DFT (PBE) gives TaSi$_3$C$_4$ [P3m1] (-3% [11$\bar{2}$0] uniaxial strain) a calculated bandgap energy of 0.0 eV.
SevenNet-0 (machine-learned potential) predicts that manganese monotelluride (MnTe) [R$\bar{3}$m] has a frequency of the highest optical mode at Γ in the computed cell of 166.2 cm-1.